[RPBE//rev-vdW-DF2] reaction Ru(CH2CHCHCH2)(PhEt)* → Ru(CH2CHCHCH2)* + PhEt* on Ru(10-15) precovered with 5.9 NH per nm², 1.69 nm² cell, PhEt: ethylbenzene (remark: the layer rearranges into a higher form than its reference, and a lower one may exist; the barrier may be far too high, as the path may not begin at the reactant's lowest pose; the search may have missed a lower arrangement of the layer; the reactant is unbound in this method, so this means little): activation barrier from the adsorbed reactant = 0.61 eV
[optB88-vdW//rev-vdW-DF2] decomposition of surface-bound CH3N(CH3)CH2CHN(CH3)CH3 to surface-bound CH3N(CH3)CH2CH and N(CH3)2 on aluminum-terminated NiAl(100) (remark: the same calculation in rev-vdW-DF2 missed its lab check): activation barrier from the adsorbed reactant = 0.72 eV
[RPBE//rev-vdW-DF2] Al(CH3)2ClI* → Al(CH3)2I* + Cl* on Al/Cu-terminated η2-CuAl(001) (axes b < c < a): activation barrier from the adsorbed reactant = 0.69 eV
[optB88-vdW//rev-vdW-DF2] H2(ads) → 2 H(ads) on Rh(111) covered with 7.9 NH nm⁻², 1.01 nm² cell (remark: the same calculation in rev-vdW-DF2 missed its lab check on clean surfaces' barriers; the layer rearranges into a higher form than its reference, and a lower one may exist): activation barrier from the adsorbed reactant = 0.48 eV, reverse activation barrier from the separately adsorbed products = 0.34 eV, energy of the transition state relative to the gas-phase reactant = 0.36 eV